compound & symmetry & case & theory & remark & result & experiment \\
\hline
InAuSb & P4/nmm & - & DFT (PBEsol) & - & volume per atom 24.5 Å3/atom & - \\
Ag2CdSiSeTe3 & Cm & - & DFT (r2SCAN) & - & calculated E$_{gap}$ 0.64 eV & - \\
AlNaCs$_2$H$_6$ & Fm-3m & - & DFT (r2SCAN) & - & lowest Γ-point phonon frequency excluding acoustic modes (imaginary reported as negative) 80.26 cm⁻¹; relative permittivity ε$_r$ (electronic contribution, averaged over directions) 3.419; directionally averaged long-wavelength refractive index 1.849; Δn (n$_e$ − n$_o$) 0.000 & - \\
AlCsTe$_2$ & C2 & fixed CsGaTe$_2$ cell & DFT (PBEsol) & without LO-TO splitting & highest Γ-point phonon frequency 361 cm⁻¹ & - \\
TiNa$_2$Se$_3$ & Imm2 & - & optB88-vdW & doubtful & harmonic average of the effective mass of holes over crystal directions 1.060 m_e & - \\
zinc-blende magnesium selenide & - & pressurized to 0.5 GPa & HLE16 & - & calculated E$_{gap}$ 4.05 eV & MgSe (zinc blende, F-43m) at ambient pressure: band gap = 4.05 eV (300 K) \\
NiEuGe$_3$ & I4mm & - & PBEsol+U+SOC & - & N(E) within ~0.2 eV of E$_F$ 0.322 states/eV per atom; maximum atom-resolved spin moment 6.663 Bohr magnetons; maximum absolute local orbital moment 0.063 Bohr magnetons & - \\
Zn$_5$HgS$_3$Se$_3$ & P3m1 & - & Stillinger-Weber (force field) & - & B$_0$ 76 GPa & - \\